ClEuH2O2 (space group P2_1/m)
functional: r²SCAN
⟨q_Bader⟩(Eu): 2.16 e
⟨q_Bader⟩(O): -1.28 e
⟨q_Bader⟩(H): 0.58 e
⟨q_Bader⟩(Cl): -0.77 e

silver nickel fluoride Ag2Ni3F8 (space group C2/m)
functional: r2SCAN+U
⟨q_Bader⟩(Ag): 0.81 e
⟨q_Bader⟩(Ni): 1.48 e
⟨q_Bader⟩(F): -0.76 e

YZnAl4 (space group Cmcm)
functional: r²SCAN
⟨q_Bader⟩(Y): 1.48 e
⟨q_Bader⟩(Zn): -1.80 e
⟨q_Bader⟩(Al): 0.08 e

intermetallic Sc2Au6In (space group C2/m)
functional: r²SCAN
⟨q_Bader⟩(Sc): 1.70 e
⟨q_Bader⟩(Au): -0.70 e
⟨q_Bader⟩(In): 0.78 e

intermetallic YAu2Zn9 (space group I4_1/amd)
functional: r²SCAN
⟨q_Bader⟩(Y): 1.70 e
⟨q_Bader⟩(Au): -1.07 e
⟨q_Bader⟩(Zn): 0.05 e

P10RaSi7 (space group P1)
functional: r²SCAN
⟨q_Bader⟩(Ra): 1.51 e
⟨q_Bader⟩(Si): 2.06 e
⟨q_Bader⟩(P): -1.59 e

Ba5F2N4Zr (space group Amm2)
functional: r²SCAN
⟨q_Bader⟩(Ba): 1.38 e
⟨q_Bader⟩(Zr): 2.16 e
⟨q_Bader⟩(N): -1.83 e
⟨q_Bader⟩(F): -0.88 e

La2RuAg (space group P2/m)
functional: r²SCAN
⟨q_Bader⟩(La): 1.20 e
⟨q_Bader⟩(Ru): -1.45 e
⟨q_Bader⟩(Ag): -0.95 e

C9H7NS (space group P2_12_12_1)
functional: r2SCAN+rVV10
⟨q_Bader⟩(C): 0.05 e
⟨q_Bader⟩(H): 0.08 e
⟨q_Bader⟩(N): -1.29 e
⟨q_Bader⟩(S): 0.28 e

Ba2RuRhGa6 (space group Immm)
functional: r²SCAN
⟨q_Bader⟩(Ba): 1.12 e
⟨q_Bader⟩(Ru): -1.01 e
⟨q_Bader⟩(Rh): -1.14 e
⟨q_Bader⟩(Ga): -0.01 e

Co(H2PO4)2·2H2O (space group P2_1/c)
functional: r2SCAN+U+rVV10
⟨q_Bader⟩(Co): 1.51 e
⟨q_Bader⟩(H): 0.66 e
⟨q_Bader⟩(P): 3.88 e
⟨q_Bader⟩(O): -1.46 e

intermetallic Ni2Pt (space group C2/m)
functional: r²SCAN
⟨q_Bader⟩(Ni): 0.23 e
⟨q_Bader⟩(Pt): -0.46 e

Ni2Pt9Zn (space group P4/mmm)
functional: r²SCAN
⟨q_Bader⟩(Ni): 0.55 e
⟨q_Bader⟩(Pt): -0.21 e
⟨q_Bader⟩(Zn): 0.81 e

Ba2Fe4AsP3 (space group Amm2)
functional: r²SCAN
⟨q_Bader⟩(Ba): 1.34 e
⟨q_Bader⟩(Fe): 0.54 e
⟨q_Bader⟩(As): -1.16 e
⟨q_Bader⟩(P): -1.23 e

C7H10N2O2 (space group P-1)
functional: r2SCAN+rVV10
⟨q_Bader⟩(C): 0.60 e
⟨q_Bader⟩(H): 0.08 e
⟨q_Bader⟩(O): -1.20 e
⟨q_Bader⟩(N): -1.31 e

lead indium bromide Pb5InBr11 (space group C2/m)
functional: r2SCAN+rVV10
⟨q_Bader⟩(Pb): 1.20 e
⟨q_Bader⟩(In): 0.79 e
⟨q_Bader⟩(Br): -0.62 e